| Compound | Symmetry | Case | Functional | Remark | Result |
|---|---|---|---|---|---|
| Sn2InCu3Ag2 | Pm | - | PBE | - | electronic density of states near the Fermi level (within about 0.2 eV) 0.351 states/eV per atom |
| VWSSe3 | P3m1 | - | PBE+D3(BJ) | - | density 7.386 g/cc; nearest-neighbor distance averaged over all atoms 2.464 angstrom; unit-cell edge length a 3.246 angstrom; cell parameter along the c axis 12.41 angstrom; ⟨dNN⟩ (V site, 6-fold coordination) 2.471 angstrom |
| CuSbCl2I2 | P3m1 | at 3 GPa | PBE+D4 | - | electronic density of states near the Fermi level (within about 0.2 eV) 0.653 states/eV per atom |
| PdPtSi4 | R-3m | +4.5% shear deformation between [1-100] and [0001] | PET-MAD-S 1.6 (machine-learned potential) | - | strain energy 1.635 meV per atom; shear stress σs 0.822 GPa |
| Ga2Pt4FeRe | R-3m | - | PET-OMat-S (machine-learned potential) | - | average volume per atom 15.2 A^3/atom |
| Mg2GeSiN4 | Pc | +1.5% shear deformation between [100] and [010] | PBEsol | - | harmonic mean of the directional hole effective masses 1.653 m_e; strain energy 0.605 meV per atom; shear stress σs 1.151 GPa |
| SnZrO4 | Cmmm | - | PBE | - | minimum optical phonon frequency ω_min at the Γ point (imaginary modes negative) 126.2 1/cm |
| ZrNbSr2O6 | P4/mmm | - | SevenNet-0 (machine-learned potential) | without LO-TO splitting | maximum zone-center phonon frequency (no LO-TO splitting) 670 1/cm |
| PdTiGe | P-62m | - | r2SCAN | doubtful | electronic density of states near the Fermi level (within about 0.2 eV) 0.433 states/eV per atom |
| Pb2BeS2Se | P3m1 | - | PBEsol | - | electron band mass 0.53 m_e |
| Lu3FeB7 | Cmcm | - | PBE | - | average volume per atom 10.7 A^3/atom |
| Ba2ZrSnO6 | C2/m | on the lattice of Pb2ZrSnO6 | PBE | - | electron band mass 0.39 m_e |